Simulation summary

Q: What does r²SCAN give for lithium scandium pyrophosphate (P2$_1$)?
A: The rms displacement along one axis at 0 K (Li) is 0.089 Å, the rms displacement along one axis at 0 K (Sc) is 0.042 Å, the rms displacement along one axis at 0 K (P) is 0.041 Å and the rms displacement along one axis at 0 K (O) is 0.059 Å.

Task: estimate the r2SCAN+U result for LiFeGe$_2$O$_6$ (C2/c).
Answer: rms displacement along one axis at 0 K (Li) 0.095 Å, rms displacement along one axis at 0 K (Fe) 0.039 Å, rms displacement along one axis at 0 K (Ge) 0.036 Å and rms displacement along one axis at 0 K (O) 0.055 Å

Task: estimate the r²SCAN result for HoCo3B2 (holmium cobalt boride) (P6/mmm, hexagonal).
Answer: rms displacement along one axis at 0 K (Ho) 0.031 Å, rms displacement along one axis at 0 K (Co) 0.037 Å and rms displacement along one axis at 0 K (B) 0.058 Å

Q: What does r²SCAN give for AgZnPS4 (Pna21)?
A: The rms displacement along one axis at 0 K (Ag) is 0.053 Å, the rms displacement along one axis at 0 K (Zn) is 0.050 Å, the rms displacement along one axis at 0 K (P) is 0.046 Å and the rms displacement along one axis at 0 K (S) is 0.054 Å.

Q: What does r2SCAN+rVV10 give for BaSrCa2Te4 (P2/m)?
A: The rms displacement along one axis at 0 K (Ba) is 0.040 Å, the rms displacement along one axis at 0 K (Sr) is 0.046 Å, the rms displacement along one axis at 0 K (Ca) is 0.056 Å and the rms displacement along one axis at 0 K (Te) is 0.041 Å.

Task: estimate the r2SCAN+rVV10 result for AgIn$_2$AsS$_2$ (I$\bar{4}$m2).
Answer: rms displacement along one axis at 0 K (Ag) 0.058 Å, rms displacement along one axis at 0 K (In) 0.043 Å, rms displacement along one axis at 0 K (As) 0.043 Å and rms displacement along one axis at 0 K (S) 0.055 Å

Q: What does r²SCAN give for KNaSmTaO$_5$ (P4/nmm)?
A: The rms displacement along one axis at 0 K (K) is 0.068 Å, the rms displacement along one axis at 0 K (Na) is 0.058 Å, the rms displacement along one axis at 0 K (Sm) is 0.032 Å, the rms displacement along one axis at 0 K (Ta) is 0.029 Å and the rms displacement along one axis at 0 K (O) is 0.059 Å.

Q: What does r²SCAN give for orthorhombic sodium tantalate (Pnma)?
A: The rms displacement along one axis at 0 K (Na) is 0.067 Å, the rms displacement along one axis at 0 K (Ta) is 0.028 Å and the rms displacement along one axis at 0 K (O) is 0.058 Å.

Q: What does r2SCAN+rVV10 give for indium monotelluride (P$\bar{6}$m2)?
A: The rms displacement along one axis at 0 K (In) is 0.046 Å and the rms displacement along one axis at 0 K (Te) is 0.044 Å.

Q: What does r2SCAN+rVV10 give for Nb$_3$Te$_4$ (P6$_3$/m)?
A: The rms displacement along one axis at 0 K (Nb) is 0.036 Å and the rms displacement along one axis at 0 K (Te) is 0.035 Å.

Task: estimate the r²SCAN result for potassium hexafluorotitanate (P$\bar{3}$m1).
Answer: rms displacement along one axis at 0 K (K) 0.064 Å, rms displacement along one axis at 0 K (Ti) 0.045 Å and rms displacement along one axis at 0 K (F) 0.072 Å

Task: estimate the r²SCAN result for ErBi$_2$O$_4$I (P4/mmm).
Answer: rms displacement along one axis at 0 K (Er) 0.032 Å, rms displacement along one axis at 0 K (Bi) 0.030 Å, rms displacement along one axis at 0 K (O) 0.056 Å and rms displacement along one axis at 0 K (I) 0.044 Å

Task: estimate the r²SCAN result for Pd$_2$Sn (Pnma).
Answer: rms displacement along one axis at 0 K (Pd) 0.041 Å and rms displacement along one axis at 0 K (Sn) 0.038 Å

Q: What does r2SCAN+rVV10 give for Sr$_4$P$_2$Te (Fd$\bar{3}$m)?
A: The rms displacement along one axis at 0 K (Sr) is 0.048 Å, the rms displacement along one axis at 0 K (P) is 0.057 Å and the rms displacement along one axis at 0 K (Te) is 0.047 Å.

Task: estimate the r²SCAN result for β-bismuth trifluoride.
Answer: rms displacement along one axis at 0 K (Bi) 0.032 Å and rms displacement along one axis at 0 K (F) 0.068 Å

Task: estimate the r2SCAN+U result for Y$_2$TiVO$_6$ (P2$_1$/c).
Answer: rms displacement along one axis at 0 K (Y) 0.037 Å, rms displacement along one axis at 0 K (Ti) 0.038 Å, rms displacement along one axis at 0 K (V) 0.037 Å and rms displacement along one axis at 0 K (O) 0.055 Å

Q: What does r2SCAN+rVV10 give for Ba$_6$PdSe$_5$ (C2/m)?
A: The rms displacement along one axis at 0 K (Ba) is 0.041 Å, the rms displacement along one axis at 0 K (Pd) is 0.051 Å and the rms displacement along one axis at 0 K (Se) is 0.047 Å.

Task: estimate the r2SCAN+rVV10 result for CsRb$_2$Bi (Fm$\bar{3}$m).
Answer: rms displacement along one axis at 0 K (Cs) 0.065 Å, rms displacement along one axis at 0 K (Rb) 0.060 Å and rms displacement along one axis at 0 K (Bi) 0.045 Å

Task: estimate the r²SCAN result for BaNiSn3 (I4mm).
Answer: rms displacement along one axis at 0 K (Ba) 0.039 Å, rms displacement along one axis at 0 K (Ni) 0.046 Å and rms displacement along one axis at 0 K (Sn) 0.039 Å

Q: What does r²SCAN give for Mg$_2$B$_{24}$C (P$\bar{4}$n2)?
A: The rms displacement along one axis at 0 K (Mg) is 0.054 Å, the rms displacement along one axis at 0 K (B) is 0.050 Å and the rms displacement along one axis at 0 K (C) is 0.047 Å.

Task: estimate the r2SCAN+rVV10 result for tetragonal bismuth oxychloride (P4/nmm).
Answer: rms displacement along one axis at 0 K (Bi) 0.032 Å, rms displacement along one axis at 0 K (O) 0.055 Å and rms displacement along one axis at 0 K (Cl) 0.058 Å

Q: What does r²SCAN give for CdThMo$_3$O$_{12}$ (P6$_3$/m)?
A: The rms displacement along one axis at 0 K (Cd) is 0.040 Å, the rms displacement along one axis at 0 K (Th) is 0.029 Å, the rms displacement along one axis at 0 K (Mo) is 0.036 Å and the rms displacement along one axis at 0 K (O) is 0.066 Å.

Q: What does r²SCAN give for YPt$_5$Al$_2$ (I4/mmm)?
A: The rms displacement along one axis at 0 K (Y) is 0.035 Å, the rms displacement along one axis at 0 K (Pt) is 0.030 Å and the rms displacement along one axis at 0 K (Al) is 0.048 Å.

Q: What does r²SCAN give for CuBSe$_2$ (Pna2$_1$)?
A: The rms displacement along one axis at 0 K (Cu) is 0.048 Å, the rms displacement along one axis at 0 K (B) is 0.059 Å and the rms displacement along one axis at 0 K (Se) is 0.037 Å.